trigonal IrCdKCl6 in P312 was studied in r2SCAN+rVV10, where its bulk/shear modulus ratio equals 2.46, its longitudinal wave velocity equals 3.03 km s⁻¹, its transverse speed of sound equals 1.55 km s⁻¹, its average sound velocity equals 1.74 km s⁻¹, its Debye temperature (Θ_D) equals 173 K and its minimal lattice thermal conductivity (k_min) equals 0.38 W/(m·K).
Within r2SCAN+rVV10, Cu(SCN)2 in P-1 is found to have a bulk/shear modulus ratio of 2.00, a longitudinal wave velocity of 3.85 km s⁻¹, a transverse speed of sound of 2.11 km s⁻¹, an average sound velocity of 2.35 km s⁻¹, a Debye temperature (Θ_D) of 274 K and a minimal lattice thermal conductivity (k_min) of 0.69 W/(m·K).
rhombohedral Al3FeHf2 in R-3m was studied in DFT-r2SCAN (remark: metallic, and in good metals electrons carry most of the heat), where its bulk/shear modulus ratio equals 1.33, its longitudinal wave velocity equals 5.64 km s⁻¹, its transverse speed of sound equals 3.46 km s⁻¹, its average sound velocity equals 3.82 km s⁻¹, its Debye temperature (Θ_D) equals 447 K and its minimal lattice thermal conductivity (k_min) equals 1.1 W/(m·K).
Within DFT-r2SCAN, cubic Bi2Ca6ON in Fm-3m (remark: metallic, and in good metals electrons carry most of the heat) is found to have a bulk/shear modulus ratio of 1.39, a longitudinal wave velocity of 4.73 km s⁻¹, a transverse speed of sound of 2.87 km s⁻¹, an average sound velocity of 3.17 km s⁻¹, a Debye temperature (Θ_D) of 332 K and a minimal lattice thermal conductivity (k_min) of 0.72 W/(m·K).